DFT results

With DD-PBE0 on HSE06 geometries, we obtain for the Vac(C)–Vac(Si) center in 4H-carborundum (4H polytype, C(h) and Si(h) sites, q = +1, S = 3/2, ~C_3v) (remark: a state with opposed spins is lower; not HSE06's ground state) a spin population summed over all C atoms of 2.79 electrons and a spin population summed over all Si atoms of 0.21 electrons.